{"formula": "OSG network (SiCOH) of composition Si27C18O45H54 with 1.5 silicon atoms per CH3 group", "case": "reaction Si-CH3 + CH3OH → Si-OCH3 + CH4 of one molecule with one Si-CH3 bond, a single typical 1.83 Å bond between the attacked Si (bound to 3 O, 1 C) and the leaving C (bound to 3 H, 1 Si, angles to the bond 109°, 111°, 112°)", "xc": "transition-state theory on r2SCAN+rVV10", "remark": "not checked against measurements; the glass is a bond-switching model; may be several orders of magnitude too high; no tunnelling or back reaction", "log₁₀ k (k in s⁻¹, from the reactant complex, 25 °C)": -22.1, "log10 of the reaction rate per bond in s⁻¹ at 25 °C, in equilibrium with the gas at 1 bar": -24.2}